Computed values

At the CAM-B3LYP level, orthorhombic As4BaCaCd4 [Cmmm] shows a calculated band gap of 2.3 eV.